At the HSE06 level, Ba2AuI5 (C2/m) shows an enthalpy of formation of -1.53 eV atom⁻¹.

At the PBE level, cubic CCrLi (F-43m) shows a largest local moment of 1.72 Bohr magnetons, a μ_0M_s of 0.79 T, a spin polarization ratio at the Fermi energy (absolute value) of 7 % and an energy change from FM to the most stable non-FM ordering of 56 meV per magnetic atom.

At the r2SCAN level, orthorhombic KMgPO4·H2O (Pmn21) shows an enthalpy of formation of -2.23 eV atom⁻¹.

At the HSEsol level, orthorhombic Ag2Se4SnSr (I222) shows a magnetic moment of 0.00 μ_B/atom.